Simulation summary

hybrid DFT (HSE06) run on Bi3InSb2Te9, neutral tellurium vacancy (V_Te) (site 7 of 9) in a sheet, 30-atom cell finished: conduction band minimum below the vacuum level = 4.4 eV
DFT (r2SCAN) run on KAuS3 (001) (C2/c), 10.3 Å film finished: conduction band minimum below the vacuum level = 3.0 eV
hybrid DFT (HSE06) run on CdSnZn2Te4 (I-4), (100) surface, 13.0 Å film (remark: doubtful: the cells may differ in a second way, such as a distortion that only some of them made, so their differences needn't come from the stated change) finished: conduction band minimum below the vacuum level = 4.0 eV
HISS run on TlTaSe3 (Pnma), (001) surface, 14.7 Å film finished: conduction band minimum below the vacuum level = 4.6 eV
DFT-LDA run on Mg5S4Se (I4/mmm), (100) surface, 3.7 Å film finished: conduction band minimum below the vacuum level = 3.6 eV
DFT (PBEsol) run on Ba2CaS3 (100) (Immm), 6.4 Å film finished: conduction band minimum below the vacuum level = 2.4 eV
HISS run on SrPtTeO6 (11-20) (P312), 7.9 Å film finished: conduction band minimum below the vacuum level = 4.6 eV
r2SCAN+rVV10 run on Cs2SrMnBr6 (10-10) (P-3m1), 13.3 Å film finished: conduction band minimum below the vacuum level = 2.3 eV
r2SCAN+D3(BJ) run on sodium hexachlorozirconate (R-3), two-dimensional structure, 3 layers finished: conduction band minimum below the vacuum level = 4.3 eV
DFT (r2SCAN) run on Rb2IrO2F4 (C2/m), (110) surface, 15.5 Å film finished: conduction band minimum below the vacuum level = 4.2 eV
rVV10 run on HfTeSe4 (P2/m), two-dimensional structure, 4 layers finished: conduction band minimum below the vacuum level = 4.9 eV
r2SCAN+rVV10 run on manganese disulfide (P6_3mc), two-dimensional structure, 1 layer finished: conduction band minimum below the vacuum level = 5.4 eV
hybrid DFT (HSE06) run on Y2Te3 (Fddd), (001) surface, 12.9 Å film finished: conduction band minimum below the vacuum level = 3.7 eV
r2SCAN+D4+SOC run on In5N4P (11-20) (R3m), 7.2 Å film finished: conduction band minimum below the vacuum level = 4.6 eV
rev-vdW-DF2 run on CdSbSe2I (C2/m), (100) surface, 13.5 Å film finished: conduction band minimum below the vacuum level = 4.8 eV
DFT-LDA run on SnGe2Si2 (100) (C2/m), 10.1 Å film, hydrogen-capped finished: conduction band minimum below the vacuum level = 4.0 eV